Computed values

organosilicate glass (SiCOH) with CH3/Si = 1/3 (Si30C10O55H30 model), reaction Si-O + H2 → Si-H + H-O of one molecule with one Si-O bond, at one 1.6 Å bond picked as typical, with the attacked Si bonded to 4 O, and the leaving O to 2 Si at an angle of 164° to the bond
functional: PBE0-D3(BJ) on r²SCAN+rVV10 geometries
remark: the glass is a bond-switching model
theoretical Γ-point band gap of the cell before the molecule is introduced: 8.00 eV
theoretical cell bandgap at the Γ point with the molecule adjacent, prior to reaction: 8.05 eV
theoretical electronic gap of the cell at k = 0 in the transition state (TS): 7.15 eV
theoretical Γ-point band gap of the product supercell: 7.92 eV

p-OSG (SiCOH) with 2 CH3 per 3 Si (cell composition Si27C18O45H54), reaction Si-O + HBr → Si-Br + H-O of one molecule with one Si-O bond, at one 1.62 Å bond picked as typical, with the attacked Si bonded to 3 O and 1 C, and the leaving O to 2 Si at an angle of 141° to the bond
functional: r²SCAN+rVV10
remark: the glass is a bond-switching model
theoretical Γ-point band gap of the cell before the molecule is introduced: 6.33 eV
theoretical cell bandgap at the Γ point with the molecule adjacent, prior to reaction: 6.01 eV
theoretical electronic gap of the cell at k = 0 in the transition state (TS): 5.36 eV
theoretical Γ-point band gap of the product supercell: 6.05 eV

non-crystalline Si2N2O, reaction Si-N + HF → Si-F + H-N of one molecule with one Si-N bond, at one 1.75 Å bond picked as typical, with the attacked Si bonded to 1 O and 3 N, and the leaving N to 3 Si at angles of 87° and 134° to the bond
functional: r²SCAN+rVV10
remark: a learned potential made the glass; the highest of 3 saddles
theoretical electronic gap of the cell at k = 0 in the transition state (TS): 4.19 eV

phosphosilicate glass (P/Si molar ratio 0.125, simulated as Si32P4O74), reaction Si-O + H2 → Si-H + H-O of one molecule with one Si-O bond, at one 1.62 Å bond picked as typical, with the attacked Si bonded to 4 O, and the leaving O to 2 Si at an angle of 148° to the bond
functional: PBE0-D3(BJ) on r²SCAN+rVV10 geometries
remark: the glass is a bond-switching model
theoretical Γ-point band gap of the cell before the molecule is introduced: 7.79 eV
theoretical cell bandgap at the Γ point with the molecule adjacent, prior to reaction: 7.84 eV
theoretical electronic gap of the cell at k = 0 in the transition state (TS): 7.49 eV
theoretical Γ-point band gap of the product supercell: 7.82 eV

non-crystalline Sc2O3, reaction Sc-O + H2O → Sc-OH + H-O of one molecule with one Sc-O bond, at one 2.14 Å bond picked as typical, with the attacked Sc bonded to 6 O, and the leaving O to 4 Sc at angles of 97°, 98° and 118° to the bond
functional: PBE0-D3(BJ) on r²SCAN+rVV10 geometries
remark: a learned potential made the glass
theoretical Γ-point band gap of the cell before the molecule is introduced: 5.94 eV
theoretical cell bandgap at the Γ point with the molecule adjacent, prior to reaction: 5.64 eV

amorphous hydrogenated silicon nitride (SiN:H) with 20 atomic percent hydrogen (simulation cell Si44N62H26), reaction Si-H + HBr → Si-Br + H2 of one molecule with one Si-H bond, at one 1.48 Å bond picked as typical, with the attacked Si bonded to 2 H and 2 N, and the leaving H to 1 Si
functional: PBE0-D3(BJ) on r²SCAN+rVV10 geometries
remark: the glass is a bond-switching model
theoretical Γ-point band gap of the cell before the molecule is introduced: 5.71 eV
theoretical cell bandgap at the Γ point with the molecule adjacent, prior to reaction: 5.45 eV
theoretical electronic gap of the cell at k = 0 in the transition state (TS): 5.23 eV
theoretical Γ-point band gap of the product supercell: 5.39 eV

hydrogenated a-SiC containing 42 atom % H (Si40C44H60 supercell), reaction Si-CH3 + HCl → Si-Cl + CH4 of one molecule with one Si-CH3 bond, at one 1.89 Å bond picked as typical, with the attacked Si bonded to 3 C and 1 Si, and the leaving C to 3 H and 1 Si at angles of 107°, 107° and 119° to the bond
functional: PBE0-D3(BJ) on r²SCAN+rVV10 geometries
remark: the glass is a bond-switching model
theoretical Γ-point band gap of the cell before the molecule is introduced: 4.67 eV
theoretical cell bandgap at the Γ point with the molecule adjacent, prior to reaction: 4.67 eV
theoretical Γ-point band gap of the product supercell: 4.53 eV

borophosphosilicate glass (BPSG) with 3 B and 2 P atoms per 14 Si atoms (Si28B6P4O75 cell), reaction B-O + HF → B-F + H-O of one molecule with one B-O bond, at one 1.36 Å bond picked as typical, with the attacked B bonded to 3 O, and the leaving O to 1 B and 1 Si at an angle of 124° to the bond
functional: PBE0-D3(BJ) on r²SCAN+rVV10 geometries
remark: the glass is a bond-switching model; the attacked bond doesn't fully break
theoretical electronic gap of the cell at k = 0 in the transition state (TS): 7.68 eV
theoretical Γ-point band gap of the product supercell: 7.71 eV